| Formula | Case | Method | Remark | Result |
|---|---|---|---|---|
| the aqueous reaction H2O2 + Si(SiH3)3(OSiH3) → H2O + Si(SiH3)2(OSiH3)2 | undissociated molecules at 1 mol/L in pure water, no explicit solvent | PBE0-D3(BJ)/SMD//B3LYP-D4 | checked against only a few measurements | Gibbs free energy of reaction at 25 °C -489.6 kJ/mol |
| pseudomorphic Cu film on Fe(100) | - | rev-vdW-DF2 | the same calculation in r2SCAN+rVV10 missed its lab check on wetting; the program warned about an electronic state | energy per atom to bury the first monolayer beneath the top substrate layer 0.83 eV |
| Ru(0001) + 4.0 Cl nm⁻² (terrace) | etch step *RuO2 + *Cl → RuO2Cl(g) (the Ru is an adatom, and takes Cl from the terrace), 1.01 nm² surface cell | r²SCAN+rVV10 | the open-shell product is less sure | zero-point vibrational energy correction to the reaction energy, final state the separated products -0.03 eV |
| a-In-Ga-O (cation ratio In:Ga = 1:2) | Ga atom (neighbours O at 1.85, 1.86 and 1.86 Å; H at 1.53 Å; nearest metal Ga at 2.94 Å; 1.53 Å from the defect) at interstitial H (charge -1; as H on metal; nearest metals Ga at 1.5 Å, Ga at 2.1 Å, In at 2.8 Å, Ga at 2.8 Å and In at 2.9 Å) | LAK ΔSCF on r²SCAN geometries | not checked against measurements; a learned potential made the glass; usually not the lowest form at this charge; without the cell's charged background, about 0.2 eV higher per unit of positive charge | Ga 2p core-level binding energy shift relative to the Ga average in the defect-free film -0.45 eV |
| Hf$_{0.25}$Zr$_{0.75}$O$_2$:Ce (6.25 cat%) in the monoclinic P21/c phase | zero pressure, one Zr$_{23}$Hf$_7$Ce$_2$O$_{64}$ SQS | DFT-LDA | - | average low-frequency dielectric constant at constant strain 19.8; lowest eigenvalue of the clamped static dielectric tensor 16.4; ε$_2$^S (static, ε$_1$^S ≤ ε$_2$^S ≤ ε$_3$^S, principal values) 20.5; highest principal static relative permittivity at constant strain 22.6 |
| polar tetragonal (P4mm) BaTiO$_3$(001) slab between the (001) faces of two short-circuited iridium electrodes | 16 cation planes thick, ending in TiO2 below and BaO above, fcc Ir strained to fit the film, abrupt single-domain model, polarized toward the top interface, planes counted from the interface that the polarization points away from | r²SCAN+rVV10 | not checked against measurements | mean net Bader charge on the cations of cation layer 7 2.28 e; mean net Bader charge on the cations of cation layer 8 1.56 e; mean net Bader charge on the cations of cation layer 9 2.28 e; mean net Bader charge on the cations of cation layer 10 1.56 e; mean net Bader charge on the cations of cation layer 11 2.28 e; mean net Bader charge on the cations of cation layer 12 1.56 e |
| stack of amorphous HfO$_2$ between TaN(001) electrodes with 4.8 extra O atoms/nm² | the stack's interface 2 | DFT (PBEsol) | one small model of the interface; the same calculation in HSE06 failed its lab check | n-type Schottky barrier height (metal Fermi level to oxide CBM) 0.93 eV |
| reaction AlH$_3$(thf)(g) + e⁻ → AlH$_2$(thf)(g) + H⁻(g) | thf: tetrahydrofuran | PBE0-D3(BJ)//ωB97X-D3(BJ) | not checked against measurements | reaction threshold energy from thermochemistry at 0 K 2.90 eV |
| gas-phase dissociative electron attachment e⁻ + AsMe2(iPr) → AsMe(iPr) + CH3⁻ | - | r²SCAN-D4//ωB97X-D3(BJ) | not checked against measurements | reaction threshold energy from thermochemistry at 0 K 2.68 eV |
| MoOCl$_4$ on Si-terminated tetragonal MoSi$_2$(112) with 12.1 preadsorbed O atoms per nm² | surface cell area 1.24 nm² | rev-vdW-DF2 | the surface itself rearranges; an adsorbed state may be short-lived; it may split as it lands; the layer has a lower arrangement that the search missed; may include a further rebuilding of the surface | q$_{ads}$ (Bader) -1.11 e; ΔWF on adsorption 0.12 eV; highest adsorbate normal-mode frequency (harmonic approximation) 775 cm^-1 |
| a-InGaZnO$_4$ model prepared by cooling at 270 K/ps | Zn atom (bonded to 4 O; 3.05 Å from the defect) at an O vacancy (charge +2; the missing O was bonded to 2 In and 1 Zn; nearest metals Zn at 2.0 Å, In at 2.5 Å, In at 2.6 Å, Zn at 2.8 Å and Zn at 3.0 Å) | LAK on r²SCAN geometries | such values missed their lab check; a learned potential made the glass; includes a lasting rearrangement of the glass; the sign means little, as η is near 1 | nuclear quadrupole coupling constant C_Q of ⁶⁷Zn 22.7 MHz |
| a-SiO$_2$ functionalized with OH at 4.1 groups/nm² | C atom (in a molecule with no bond to the surface; bonded to 3 H and N; one of 6 alike) of intact adsorbed HfCp(NMe2)3, surface coverage 0.69 nm⁻² | r²SCAN ΔSCF on r²SCAN+rVV10 geometries | its lab check passed, but had no case like this; one small patch, and a learned potential made the glass; the surface is metastable, as it has a lower form; at best metastable, as a reacted form is lower | C 1s core-electron binding energy (CEBE) from the adsorbate-free substrate's vacuum level on a scale anchored to one measured line 290.91 eV |